Calculated properties

- HfO8Ti2Zr (No. 6): PBEsol volume 18.4 Å³ per atom
- Co2Fe (No. 164): PBEsol volume 10.7 Å³ per atom